MgHgSeTe [R3m] by PBEsol -> formation energy -0.60 eV atom⁻¹
SnPt2Se6 [C2/m], sheet, 1 layer by LDA (remark: doubtful: it includes the strain energy of another functional's geometry) -> formation energy -0.33 eV atom⁻¹